Simulation summary

crystal & theory & remark & result \\
\hline
the gas-phase oxidative addition CuCl + H2O → CuH(OH)Cl & ωB97X-D3(BJ) & a species has a lower, rearranged form; a species is a high-lying triplet, not what would really form & Cu Hirshfeld charge (product) 0.55 e \\
homogeneous gas reaction CuCl + SiF2 → Cu(SiClF2) (bond insertion) & ωB97X-D3(BJ) & - & Cu Hirshfeld charge (product) 0.31 e; Si Hirshfeld charge (product) 0.25 e \\
homogeneous gas reaction CuCl + SiH2 → Cu(SiH2Cl) (bond insertion) & ωB97X-D3(BJ) & - & Cu Hirshfeld charge (product) 0.25 e; Si Hirshfeld charge (product) 0.08 e \\